Simulation summary

Formula & Symmetry & Theory & Result \\
\hline
Au$_4$CuZn$_5$ & P4/mmm & DFT-r2SCAN & mean atomic volume 15.0 Å3/atom \\
Ba$_2$RhZn$_3$ & Fmmm & DFT-r2SCAN & volume-specific absorption cross-section σ$_{abs}$/V of a small sphere in H₂O (400–700 nm) 23 μm²/μm³; volume-specific absorption cross-section σ$_{abs}$/V of a small sphere in H₂O (700–1350 nm) 6.9 μm²/μm³ \\
CoGe$_2$YZn & Pmma & DFT-r2SCAN & first-neighbor distance r(Co–Ge) 2.44 Å; first-neighbor distance r(Co–Zn) 2.49 Å; first-neighbor distance r(Y–Zn) 2.86 Å \\
SrLaPt2Ge4 & Amm2 & DFT-r2SCAN & ΔE$_f$ -0.90 eV per atom \\